At the r²SCAN+rVV10 level, the band of the Mo-Cl stretch of Cl bonded to Mo (one mode per cell) at the reacting site before the step O-MoCl3(OH)* + H2O → O-MoCl2(OH)2* + HCl (earlier: MoCl5 binds at O-H and loses Cl as HCl, then H2O replaces the grafted group's Cl with OH, releasing HCl) on α-cristobalite SiO2(101) slab bearing 4.9 single silanols (≡Si-OH) per square nanometer of surface (supercell cross-section 1.6 nm²) (remark: not checked against measurements; less sure, as it couples to atoms that were held) shows a surface-normal component of the infrared intensity per cell of 42 km/mol.
At the r²SCAN+rVV10 level, the band of the symmetric C-H stretch of CH3 bonded to Si (3 modes per cell) at the reacting site after the step O-H* + SiMe3(NMe2) → O-SiMe3* + HNMe2 on β-Si3N4(0001) with OH and NH coverages of 6.0 and 6.0 nm⁻² (supercell cross-section 1.5 nm²) (remark: not checked against measurements; the product may have lower forms) shows a surface-normal component of the infrared intensity per cell of 2.2 km/mol.